Computed values

HSE06 (CP2K, on a learned potential's structure, auxiliary basis: admm-tz2p) gives Si migration via O-Si⁴⁺-O at the Si(110)/SiO2 interface (model D, around site 25, Si-O-Si angles 141° and 127°) an energy change in the hop of 0.870 eV.